Simulation summary

We ran r²SCAN on L12 TiCo3 [Pm-3m] and found that its bulk modulus is 201 GPa. When Rb2Zn3SiAs4 [Ibam, orthorhombic] is calculated with r2SCAN+rVV10, the bulk modulus is 36 GPa. When V7Ge [Pm-3, cubic] is calculated with PBEsol, the bulk modulus is 198 GPa. When Ni47Ge16Si [I4/mmm, tetragonal] is calculated with r²SCAN, the bulk modulus is 213 GPa. When NaAl(AsO4)F [C2/c, monoclinic] is calculated with r²SCAN, the bulk modulus is 106 GPa. We ran r2SCAN+rVV10 on ZnGa3ON3 [P1, triclinic] and found that its bulk modulus is 184 GPa. We ran PBEsol on Y6Ni2Cu [Immm] and found that its bulk modulus is 62 GPa. When Gd3Pd2Tl3 [P-62m, hexagonal] is calculated with r²SCAN, the bulk modulus is 74 GPa.